| Formula | Space group | Functional | Remark | Result |
|---|---|---|---|---|
| Hf2BSe | R-3m | r2SCAN | metallic, and in good metals electrons carry most of the heat | ratio of bulk to shear moduli (K/G) 1.37; speed of sound (longitudinal) 5.04 km/s; transverse sound velocity 3.06 km/s; mean sound velocity vm 3.39 km/s; Debye temperature TD 392 K; theoretical minimum κL 0.94 W m⁻¹ K⁻¹ |
| LaSn2Ge | P4/mmm | r2SCAN | - | computed SOC-corrected band gap 0.00 eV |
| Na2BeGeSe4 | I-4 | HSE06 | - | computed energy band gap 2.95 eV |
| Au5Sn7 | C2/m | r2SCAN | - | avg. Bader vol. (Au) 25.9 Å3; avg. Bader vol. (Sn) 23.1 Å3 |
| Y6AgTe3Se2 | C2/m | r²SCAN+rVV10 | - | ΔEf -1.52 eV atom⁻¹ |
| Cs2Rb2ZnP2 | R-3m | r²SCAN+rVV10 | - | energy separation between the two highest valence bands 0.28 eV |
| CaLa6Co3 | P21/m | r2SCAN | - | ΔEf 0.06 eV atom⁻¹ |
| Gd2O2IBr | P4mm | r²SCAN+rVV10 | - | electron effective mass in the ab plane 3.4 m_e |